Simulation summary

gamma-PdCl2 [P21/c] was studied in rVV10, where its hole effective mass mh* harmonically averaged over directions equals 1.677 m_0.